1. a-In-Zn-O (In:Zn = 5:1) containing an O_i defect, at a site where it rests at charge 0 as a peroxide ion, with O bonded to In at 2.31 Å, In at 2.36 Å, In at 2.42 Å, and O bonded to Zn at 2.06 Å, In at 2.20 Å, In at 2.39 Å: DD-PBE0 (remark: a learned potential made the glass; not checked against measurements, and a related check on crystals missed; a single hole may be bound too weakly; one site in one model; a lower form of another sort isn't counted) charge-state transition level (-/0) under the CBM -0.05 eV, charge-state transition level (2-/-) under the CBM 1.23 eV, charge-state transition level (-/0) referenced to the VBM 2.71 eV, charge-state transition level (2-/-) referenced to the VBM 1.43 eV
2. interstitial hydrogen in low-density amorphous InGaZnO<sub>4</sub> (5.53 g/cm³), structure 7, 168 atoms per cell: HISS (remark: a learned potential made the glass; not checked against measurements) E<sub>c</sub> − E(+1/-1) between the ground-state sites of the two charge states (q = -1: hydride only) -0.23 eV, energy of the conduction band minimum relative to the (+1/-1) transition level, between each charge state's most favourable site -0.05 eV
3. interstitial oxygen in amorphous indium gallium zinc oxide (In:Ga:Zn = 1:1:2), peroxo site, q = 0 geometry: d(O–Ga) = 1.89 and 1.97 Å, d(O′–Zn) = 2.10 Å, d(O′–In) = 2.14 Å: HSE06 (relaxed in HSE06) (remark: a learned potential made the glass; not checked against measurements, and a related check on crystals missed; one site in one model) charge-state transition level (-/0) under the CBM 0.78 eV, charge-state transition level (-/0) referenced to the VBM 1.86 eV
4. interstitial oxygen in amorphous indium gallium zinc oxide (In:Ga:Zn = 2:3:1), site of a peroxide dumbbell at defect charge 0, one O lying 1.89 Å from Ga and 2.37 Å from In, its partner 1.94 Å from Ga and 2.20 Å from In: HISS (remark: a learned potential made the glass; not checked against measurements, and a related check on crystals missed; one site in one model) charge-state transition level (2-/0) under the CBM 1.19 eV, charge-state transition level (2-/0) referenced to the VBM 2.25 eV